We ran DD-PBE0 on HSE06 geometries on a W interstitial in baddeleyite-type hafnia (charge +1, spin 1/2, about C1 symmetry, nucleus: Hf with 7 O at 2.10 to 2.26 Å and 1 W at 2.84 Å, 2.84 Å from the atom with the most spin) and found that its ∫(ρ↑ − ρ↓) dV over the atom's Voronoi cell is 0.011 electrons.

When Si-doped wurtzite Al0.75Sc0.25N with Si on 6.25% of cation sites and charge-compensating vacancies on 2.08% of cation sites ((0001) film at 0% biaxial strain, one quasi-random Al32Sc12Si3N48 cell) is calculated with r2SCAN+rVV10 (remark: this method missed its lab check), the kt2 (electromechanical coupling) is 16.0 %.

When the antiphase boundary with (110) as its boundary plane in cubic cadmium telluride (CdTe) (F-43m, no. 216) (after sliding sideways from the ideal structure, with 10×10²⁰ free electrons per cm³) is calculated with LDA on r2SCAN geometries (remark: not checked against measurements), the fault energy per unit area is 663 mJ/m².

When Al on Si's site next to S on Si's site in diamond cubic Si (Fd-3m) (charge 0, spin 1/2, about Cs symmetry, nucleus: Si with 4 Si at 2.35 to 2.36 Å, 3.66 Å from the atom with the most spin) is calculated with DD-PBE0 on HSE06 geometries, the ∫(ρ↑ − ρ↓) dV over the atom's Voronoi cell is 0.019 electrons.